Computed values

crystal & symmetry & case & theory & remark & result \\
\hline
slab model of the orthorhombic Pca21 ZrO$_{2}$ (010) surface (free-standing, 6 cation layers) & - & c-axis polarization, NH-for-O substitution on both sides of the slab (1 per side, cell area 27 Å²) & one-shot HSE06 on r2SCAN+rVV10 orbitals and geometries & not checked against measurements; sensitive to the arrangement of H & change in ionisation energy from the bare film (from the bulk band edge, mean of both faces) -0.84 eV \\
a-InGaZnO$_{4}$ & - & Ga atom (neighbours O at 1.83, 1.83, 1.97 and 2.23 Å; H at 1.70 Å; nearest metal In at 2.94 Å; 1.7 Å from the defect) at an O vacancy holding one H (charge +1; as H on metal; the missing O was bonded to 2 In and 1 Ga; nearest metals Ga at 1.9 Å, In at 2.1 Å, In at 2.7 Å, In at 3.5 Å and In at 3.6 Å) & LAK ΔSCF on r2SCAN geometries & not checked against measurements; a learned potential made the glass; without the cell's charged background, about 0.2 eV higher per unit of positive charge & core-level Ga 2p binding-energy shift (relative to its element's mean in the defect-free film) 0.18 eV \\
gaseous Ti(NMe2)4 & - & name: tetrakis(dimethylamido)titanium (TDMAT) & ωB97M-V without VV10//ωB97X-D3(BJ) & - & dipole moment 0.00 D \\
zinc-blende InP & No. 216 & In monovacancy adjacent to a P monovacancy, charge -1, spin 1/2, about C3v symmetry, nucleus: In with 4 P at 2.56 to 2.58 Å, 4.01 Å from the atom with the most spin, mean of 6 alike & hybrid DFT (HSE06) & this charge is never the stable one & net spin on the atom (in its Voronoi cell) 0.006 electrons; net s spin on the atom (in its PAW sphere) 0.001 electrons; net p spin on the atom (in its PAW sphere) 0.003 electrons; net d spin on the atom (in its PAW sphere) 0.001 electrons \\
the gas-phase ion-pair formation e⁻ + OiPr → iPr⁺ + O⁻ + e⁻ & - & parent molecule: isopropoxyl radical & B2GP-PLYP-D3(BJ)//ωB97X-D3(BJ) & not checked against measurements & thermochemical threshold energy at 0 K 9.75 eV \\
single Ru adatom on free-standing pristine graphene under 6% biaxial tensile strain & - & - & rev-vdW-DF2 on r2SCAN+rVV10 geometries & the same calculation in r2SCAN+rVV10 missed its lab check & binding energy (at its deepest site, against the free atom, positive if bound) 2.55 eV; energy relative to the free atom (at the transition state for passing through) 1.02 eV \\
gas-phase dissociative ionization e⁻ + PMe2(NCO) → PMe2⁺ + NCO + 2 e⁻ & - & - & PBE0-D3(BJ)//ωB97X-D3(BJ) & not checked against measurements & thermochemical threshold energy at 0 K 11.81 eV \\
β-Si$_{3}$N$_{4}$(0001) terminated with 6.0 NH$_{2}$ and 6.0 NH groups per nm² & - & reaction N-GaMe2* + NH3 → N-GaMe(NH2)* + CH4 (co-reactant's ligand exchange; following N-H* + GaMe3 → N-GaMe2* + CH4; the grafted Ga is bonded to one N and one NH2 of the surface), 1.50 nm² supercell & transition-state theory on ωB97M-V//r2SCAN+rVV10 & r2SCAN+rVV10 missed its lab check on barriers & log10 of the rate of crossing the barrier in s⁻¹ (from the gas at 1 Torr, per free site, 100 °C) -12.8; log10 of the rate of crossing the barrier in s⁻¹ (from the gas at 1 Torr, per free site, 200 °C) -9.2; log10 of the rate of crossing the barrier in s⁻¹ (from the gas at 1 Torr, per free site, 300 °C) -6.8; log10 of the rate of crossing the barrier in s⁻¹ (from the gas at 1 Torr, per free site, 400 °C) -5.1; log10 of the rate constant of crossing the barrier in s⁻¹ (from the adsorbed state, 100 °C) -7.7; log10 of the rate constant of crossing the barrier in s⁻¹ (from the adsorbed state, 200 °C) -3.1 \\
a-InGaZnO (In:Ga:Zn = 5:1:3) & - & O atom (bonded to 2 In and 1 Ga; 3.30 Å from the defect) at an O vacancy holding one H (charge +1; as H on metal; the missing O was bonded to 1 Ga and 2 Zn; nearest metals Ga at 1.8 Å, Zn at 2.0 Å, Zn at 2.3 Å, Zn at 2.9 Å and Zn at 3.2 Å) & DFT (r2SCAN) & such values missed their lab check; a learned potential made the glass & quadrupole coupling C_Q of ¹⁷O -4.05 MHz; field-gradient asymmetry η 0.82 \\
H:Si(001)-2×1 & - & reaction SnCl2(g) + H* → SnHCl2* (insertion in a surface bond) at a surface Si atom, cell area 2.36 nm² & r2SCAN+rVV10 & not checked against measurements & activation barrier (from the adsorbed state) 1.49 eV; transition-state energy (relative to the separated reactants) 0.86 eV; reverse barrier 1.36 eV; overall barrier (largest rise from any state to a later one) 1.49 eV \\
A-type La$_{2}$O$_{3}$ & - & substitutional F impurity at the O site, charge 0, spin 1/2, on the O site with 6 La at a mean 2.73 Å, about C3v symmetry, nucleus: O with 4 La at 2.33 to 2.46 Å, 2.46 Å from the atom with the most spin, mean of 3 alike & DD-PBE0 on HSE06 geometries & this charge is never the stable one; the defect's images may have set the spin's place & isotropic ¹⁷O hyperfine coupling a -2.29 MHz; axial ¹⁷O hyperfine coupling b (A∥ = a + 2b) -3.57 MHz; net spin on the atom (in its Voronoi cell) 0.065 electrons \\
one Au adatom on pristine θ-TaN(0001) with Ta termination & - & - & RPBE & the same calculation in r2SCAN+rVV10 missed its lab check on metal adatoms & adsorption energy from the free atom (negative if bound) -3.620 eV \\
sapphire (Al$_{2}$O$_{3}$) & - & substitutional C impurity at the O site adjacent to a substitutional C impurity at the O site, charge +2, atom: C with 1 C at 1.25 Å and 3 Al at 2.01 to 2.13 Å, part of the defect & r2SCAN ΔSCF & such values missed their lab check; less sure, as charge may have moved towards the hole & core-level C 1s binding-energy shift (relative to C on Al's site at charge +1) -7.00 eV; final-state (screening) part of the C 1s shift (relative to C on Al's site at charge +1) -0.59 eV \\
alpha-quartz SiO$_{2}$ & - & Li interstitial, μ$_{tot}$(q = 0) = 1 μB, μ$_{tot}$(q = -1) = 0 μB & DFT (r2SCAN) & one charge is never the lowest (negative U); such values missed their lab check & relaxation energy (charge 0, from the geometry of charge -1) 2.13 eV \\
BF$_{3}$* dissociation to BF$_{2}$* + F* at the (111) surface of iridium & - & - & rev-vdW-DF2 & this method missed its lab check; the top lies below the separated reactants or products & activation barrier from the adsorbed reactant 0.81 eV; energy of the transition state relative to the gas-phase reactant 0.61 eV \\
Ta on Mo's site beside a vacancy of S in free-standing monolayer 2H-MoS2 & - & - & rev-vdW-DF2 & a lower bound, as the guest's own compounds aren't counted; not checked against measurements & formation energy when neutral (Mo-rich, with Ta from bcc Ta) 1.22 eV; formation energy when neutral (S-rich, with Ta from bcc Ta) -0.12 eV \\
zinc blende GaN with La on 8.33% of the cation sites & - & stress-free, one quasi-random Ga44La4N48 cell & r2SCAN+rVV10 & - & volume per cation site 23.94 Å³ \\
a-InGaZnO (In:Ga:Zn = 3:1:1) & - & O atom (bonded to 4 In; 2.76 Å from the defect) at interstitial H (charge -1; as a hydroxyl; nearest metals In at 2.5 Å, In at 2.6 Å, In at 2.7 Å, Zn at 2.8 Å and In at 2.8 Å) & DFT (r2SCAN) & such values missed their lab check; a learned potential made the glass; metals trap two of the electrons, and in HSE06 such forms are almost never as stable as charge +1; includes a lasting rearrangement of the glass & quadrupole coupling C_Q of ¹⁷O 2.01 MHz; field-gradient asymmetry η 0.23 \\
barium-doped Hf$_{0.5}$Zr$_{0.5}$O$_{2}$, monoclinic P21/c polymorph, 3.12% cation-site substitution, 1.56% of O sites vacant as compensation & - & coherent with the (001) plane of the polar phase at 0% biaxial strain, in its own most stable orientation, one SQS supercell (Zr$_{16}$Hf$_{15}$BaO$_{63}$) & r2SCAN+rVV10 & - & volume per cation site 34.66 Å³; mean in-plane stress (positive if tensile) -0.7 GPa \\
model 3 of the SiO$_{2}$/Si(001) interface & - & Si atom (bonded to 3 O at 1.63 to 1.65 Å and 1 Si at 2.39 Å; 1.8 Å from the defect's centre; 0.1 Å into the amorphous SiO2 from the interface) at a Si vacancy (charge 0; 0.6 Å into the Si from the interface) in a stack & hybrid DFT (HSE06) & one small model of the interface; includes a wider rearrangement of the stack; atoms move off their sites & intrinsic-atomic-orbital (IAO) charge of Si (ground state) 1.47 e \\
Ta adatom on a free-standing 1H-MoSe$_{2}$ monolayer with a V_Se2 column vacancy (top and bottom Se of the same column missing) & - & - & rev-vdW-DF2 on r2SCAN+rVV10 geometries & the same calculation in r2SCAN+rVV10 missed its lab check & binding energy (at its deepest site, against the free atom, positive if bound) 6.54 eV; energy relative to the free atom (at the transition state for passing through) -4.51 eV; energy relative to an adatom on the pristine sheet (at its deepest site) -4.21 eV; energy relative to an adatom on the pristine sheet (at the transition state for passing through) -2.17 eV \\
monolayer h-BN & - & etch step ClF3(g) → ClF2 (near the surface, with no covalent bond to it) + F (on 1 B), where the ClF2 is held as an anion (ClF3 breaking its Cl-F bond), cell area 1.35 nm² & HSE06-D3(BJ)//r2SCAN+rVV10 & - & theoretical gap of the thin slab with its surface states (before the step) 6.08 eV; highest occupied level of the slab (before the step, relative to vacuum) -7.01 eV; lowest unoccupied level of the slab (before the step, relative to vacuum) -0.93 eV; theoretical gap of the thin slab with its surface states (at the transition state) 0.97 eV \\
dimerized Si$_{0.5}$Ge$_{0.5}$(100) (2×1) with one H at each end of every dimer, after O adsorption at an areal density of 0.8 atoms per nm² & - & reaction H2O(g) → O(surface) + H2(g), 1.23 nm² supercell & RPBE//r2SCAN+rVV10 & r2SCAN+rVV10 missed its lab check on metals; a rebuilt layer, which a real surface needn't reach; one random arrangement of the alloy & mean reaction energy (from zero up to this coverage) -0.61 eV \\
bare Cu(111) & - & reaction HfCp(NMe2)3 → C11H22HfN3* + H* (by C-H scission; HfCp(NMe2)3 = (cyclopentadienyl)tris(dimethylamido)hafnium) at a full inhibitor layer of HCOOH (bound by HCOOH → CHO2* + ½ H2; 6.7 per nm²), 1.48 nm² cell, gas at 10 Pa & transition-state theory on optB88-vdW//r2SCAN+rVV10 & not checked against measurements; an unconfirmed saddle; the inhibitors move aside, over an unknown barrier; with estimated vibrations & Arrhenius activation energy of the reaction from the adsorbed state (250 °C) 0.54 eV; log10 of the rate constant of the reaction from the adsorbed state in s⁻¹ (250 °C) 7.5; log10 of the reverse rate constant in s⁻¹ (250 °C) 5.9; log10 of the reaction probability per collision (250 °C) -1.6 \\
reaction Ru(PF3)5(g) + 3 CH3CH2I(g) + 15 H2(g) → Ru(s) + 3 C2H4(g) + 5 PH3(g) + 15 HF(g) + 3 HI(g) & - & - & optB88-vdW//rev-vdW-DF2 & this method missed its lab check, putting depositions too far uphill & electronic reaction energy 13.35 eV; reaction free energy with each gas at 1 bar (200 °C) 7.42 eV; reaction free energy with each gas at 1 bar (300 °C) 6.09 eV; reaction free energy with each gas at 1 bar (400 °C) 4.80 eV \\
wurtzite BeO & No. 186 & substitutional Cl impurity at the O site, q = +1, defect density 1×10²⁰ cm⁻³, without phonon-carrier scattering, orientational average & r2SCAN + T-matrix and Boltzmann transport & this method missed its lab check on dopants that give free carriers; the defect's scattering is probably a little low & lattice thermal conductivity at 300 K (with only the defect's force-constant change) 239 W/(m K) \\
R3c LiNbO$_{3}$ with a 180° domain wall on (11$\bar{2}$0) & - & 180° Y wall under +1% basal-plane biaxial strain & r2SCAN+rVV10 & - & mean bond length of Li (inside a domain) 2.152 Å; mean bond length of Nb (inside a domain) 2.006 Å; mean bond length of Li (at the wall) 2.164 Å; mean bond length of Nb (at the wall) 1.996 Å; mean bond length of Li (at the moving wall's transition state) 2.144 Å; mean bond length of Nb (at the moving wall's transition state) 1.997 Å \\
N-for-O substitution in amorphous In-Ga oxide with 2 In to every 1 Ga & - & site: O, original coordination: 4 In (2.08, 2.14, 2.15, 2.40 Å) & DFT (r2SCAN) & a learned potential made the glass; not checked against measurements, and a related check on crystals missed; a single hole may be bound too weakly; one site in one model & transition level below conduction band (+1/0) 1.10 eV; transition level below conduction band (0/-1) 0.34 eV; transition level above valence band (+1/0) 0.44 eV; transition level above valence band (0/-1) 1.20 eV \\
W(110) with a terrace Cl coverage of 0.9 nm⁻² & - & etch step *WOCl2 + *Cl → WOCl3(g) (the W is an adatom, and takes Cl from the terrace), 1.13 nm² supercell & r2SCAN+rVV10 & - & zero-point correction to the activation barrier -0.02 eV \\
second reaction intermediate for Si–N bond cleavage by HF in the silicon nitride cluster model Si(NH$_{2}$)$_{2}$F-NH$_{2}$ in aqueous solution & - & 3 further explicit waters, etchant at 1 mol/L, associative path; at this point: adduct & B3LYP-D4/C-PCM & - & Si-N distance (bond to the leaving group) 1.983 Å \\
gas-phase AlH$_{2}$⁺ production via e⁻ + AlH$_{2}$(SiH$_{3}$) → AlH$_{2}$⁺ + SiH$_{3}$ + 2e⁻ & - & - & r2SCAN-D4//ωB97X-D3(BJ) & not checked against measurements & thermochemical threshold energy at 0 K 10.02 eV \\
gas-phase reaction Cr(acac)3 + H2O → Cr(OH)(acac)2 + Hacac & - & acac: acetylacetonato & r2SCAN-D4//PBE0-D3(BJ) & not checked against measurements; the saddle lies below the separated products; the barrier from the reactants' complex may be much higher & activation enthalpy at 298 K (one step, from separated reactants) 90.7 kJ/mol \\